BaGeK2Te4 (space group No. 114) by DFT-r2SCAN -> mean atomic volume 37 Å3/atom
KNa7Ba4Mg4(PO4)8 (space group P1) by DFT-r2SCAN -> mean atomic volume 12 Å3/atom
HfSb2 (space group No. 129) by r2SCAN+rVV10 -> incompressibility 97 GPa
ZnMnSnO4 (space group P4122) by DFT-r2SCAN -> E_form -1.8 eV/atom
Ni7Pt (space group R-3m) by DFT-r2SCAN (remark: the magnetic order is undecided) -> net magnetic moment μ 0.0 μ_B/atom
CuLiLu2Se4 (space group No. 6) by r2SCAN+rVV10 -> mass per unit volume 6.76 g/cm³, energy relative to competing phases 35 meV/atom, E_coh 4.81 eV/atom
CdHgNb2O7 (space group No. 46) by DFT-HSE06 -> theoretical E_gap 2.7 eV
spinel Al2CdS4 (space group No. 227) by HSEsol -> net magnetic moment μ 0.0 μ_B/atom